First-principles data

strontium iridium oxide Sr2IrO3 (Immm), (100) surface plane, 5.5 Å thick film / r2SCAN meta-GGA / ⟨dNN⟩ 2.121 Å / slab thickness between the outermost nuclei 3.712 Å / min. internuclear distance 1.914 Å
V2Mo5 (C2/m), (001) surface, 20.4 Å film / r2SCAN meta-GGA / ⟨dNN⟩ 2.625 Å / slab thickness between the outermost nuclei 19.27 Å / min. internuclear distance 2.474 Å